crystal & symmetry & theory & remark & mixing enthalpy with respect to Immm Pb$_{2}$CdSe$_{3}$ and Immm Pb$_{2}$CdTe$_{3}$ [meV atom⁻¹] \\
\hline
monoclinic Pb$_{4}$Cd$_{2}$Te$_{3}$Se$_{3}$ & #5 & vdW-DF-C09 & doubtful: the cell and its end members may not have kept one structure & 14.01 \\